First-principles data

Crystal; Space group; Case; Functional; Remark; Result
tetragonal germanium carbide; P4_2/mnm; in the unit cell of SiC; DD-r2SCANH; -; computed smallest direct gap 3.806 eV
tetragonal Y4Ga2N; I4/mmm; -; PBEsol; -; formation enthalpy -0.88 eV atom⁻¹
rhombohedral LaScO2; R-3m; under an applied pressure of 12 GPa; PBEsol+U; -; volume 17.3 Å3/atom
orthorhombic Pt5IrSi3; Amm2; -; LDA; -; near-Fermi-level density of states (DOS, window half-width ≈ 0.2 eV) 0.437 states/eV per atom
hexagonal NaZnP; P-6m2; -; PBEsol; -; volume 20.4 Å3/atom
monoclinic CsLiSnBr4Cl2; C2; -3% equibiaxial strain in (001); PBEsol; without LO-TO splitting; highest optical phonon frequency at Γ 304 cm^-1
monoclinic ScAlPAs; Cm; -; HISS+SOC; -; computed smallest direct gap 2.518 eV
orthorhombic ordered In0.25Ga0.25Al0.5N; Pmm2; -; r2SCAN; -; volume 11.8 Å3/atom
hexagonal antimony selenide iodide; P6_3mc; -; PET-OMat-S+D3(BJ) (machine-learned potential); -; "elastic tensor component C44 9.86 GPa; Poisson's ratio νH in the Hill approximation 0.278"
MgCd2WO6; R3; at 7.5 GPa; PBEsol; without LO-TO splitting; highest optical phonon frequency at Γ 837 cm^-1
MgZnSeS; P1; +2.4% biaxial strain in the (001) plane, other dimensions held; PBEsol; -; static εr 10.3
chalcopyrite CuBS2; -; -; PET-OMAD-S (machine-learned potential); -; volume 13.8 Å3/atom
orthorhombic TiRh5; Cmmm; under uniaxial strain of +2% in the [001] direction; HSE06; -; softest optical mode frequency at q = 0 (negative if unstable) 123.0 cm^-1
NaLuTe2; R-3m; -; PBEsol; -; volume 29.7 Å3/atom
AgHg2GaSe4; I-42m; -; BEEF-vdW; -; volume 29.1 Å3/atom
rhombohedral BaLa2Ir; R3m; -; PBEsol; without LO-TO splitting; highest optical phonon frequency at Γ 137 cm^-1